Calculated properties

## In-Ga-Zn oxide (amorphous, 2:1:1 metal atomic ratio), O atom (of those within 4 Å) whose 1s level changes most at interstitial H (charge -1)
r²SCAN ΔSCF results
remark: not checked against measurements; a learned potential made the glass; some sites aren't minima in HSE06; some sites include a lasting rearrangement of the glass; most sites probably have a lower form
1σ scatter in ΔEB(O 1s) over 32 sites: 0.39 eV

## In-Ga-Zn oxide (amorphous, 3:2:1 metal atomic ratio), hydroxyl's O at interstitial H (charge -1; with two electrons trapped on metals)
HSE06 ΔSCF on r²SCAN geometries results
remark: a learned potential made the glass; most sites may ionize in a larger cell; some sites aren't minima in HSE06; some sites include a lasting rearrangement of the glass; most sites are probably less stable than at charge +1
1σ scatter in ΔEB(O 1s) over 32 sites: 0.52 eV

## In-Ga-Zn oxide (amorphous, 1:4:1 metal atomic ratio), hydroxyl's O at interstitial H (charge -1; with two electrons trapped on metals)
r²SCAN ΔSCF results
remark: a learned potential made the glass; some sites may ionize in a larger cell; some sites aren't minima in HSE06; most sites include a lasting rearrangement of the glass; most sites are probably less stable than at charge +1
1σ scatter in ΔEB(O 1s) over 34 sites: 0.49 eV

## In-Ga-Zn oxide (amorphous, 2:3:1 metal atomic ratio), O atom (of those within 4 Å) whose 1s level changes most at an O vacancy holding one H (charge +1)
r²SCAN ΔSCF results
remark: not checked against measurements; a learned potential made the glass; some sites include a lasting rearrangement of the glass
1σ scatter in ΔEB(O 1s) over 24 sites: 0.34 eV

## In-Ga-Zn oxide (amorphous, 4:1:1 metal atomic ratio), O atom (of those within 4 Å) whose 1s level changes most at interstitial H (charge -1)
HSE06 ΔSCF on r²SCAN geometries results
remark: not checked against measurements; a learned potential made the glass; some sites aren't minima in HSE06; some sites include a lasting rearrangement of the glass; most sites probably have a lower form
1σ scatter in ΔEB(O 1s) over 28 sites: 0.43 eV